DFT results

Within r²SCAN, In₆PN₅ in P31m, no. 157 is found to have an average volume per atom of 17.0 Å3/atom.
Within PET-OMat-S (machine-learned potential), Ga₃PAs₂ in P3m1, no. 156 is found to have an average volume per atom of 22.8 Å3/atom.
K2NiF4-type Sr₂MoO₄ (+1.5% biaxial strain parallel to (001)) was studied in PET-OMAD-S (machine-learned potential), where its average volume per atom equals 14.0 Å3/atom.
Within MACE-MPA-0 (machine-learned potential), RbKPtI₆ in F4̄3m, no. 216 (uniaxial strain ε = -0.75% along [111]) is found to have an average volume per atom of 42.1 Å3/atom.